* Ba$_{2}$Ag$_{8}$ZnHg intermetallic in P-6m2: BLYP density of states N(E) averaged over approximately E$_{F}$ ± 0.4 eV 0.440 states/eV per atom
* SnPdMgSrGe in C222$_{1}$: rev-vdW-DF2 density of states N(E) averaged over approximately E$_{F}$ ± 0.4 eV 0.423 states/eV per atom
* TiRhAg2Al8 in P422: MS0 density of states N(E) averaged over approximately E$_{F}$ ± 0.4 eV 0.434 states/eV per atom
* tin silicide Sn$_{3}$Si$_{11}$ in R3m, at the lattice parameters of Ge$_{3}$Si$_{11}$: PBEsol density of states N(E) averaged over approximately E$_{F}$ ± 0.4 eV 0.120 states/eV per atom
* BaSrLa$_{2}$Ag$_{8}$ intermetallic in Immm: WC density of states N(E) averaged over approximately E$_{F}$ ± 0.4 eV 0.630 states/eV per atom
* TaNb$_{2}$V$_{2}$ intermetallic in Cm: r2SCAN density of states N(E) averaged over approximately E$_{F}$ ± 0.4 eV 1.437 states/eV per atom, highest Γ-point phonon frequency of the simulation cell 211.8 cm^-1, energy of mixing ΔE$_{mix}$ (reference states: TaNb$_{4}$ and TaV$_{4}$, both in space group I4/m) 45.69 meV per atom
* Ir$_{5}$Pt intermetallic in P4/mmm: r²SCAN+rVV10 density of states N(E) averaged over approximately E$_{F}$ ± 0.4 eV 0.987 states/eV per atom
* SrZnInGa2 in C2: r²SCAN+rVV10+SOC density of states N(E) averaged over approximately E$_{F}$ ± 0.4 eV 0.282 states/eV per atom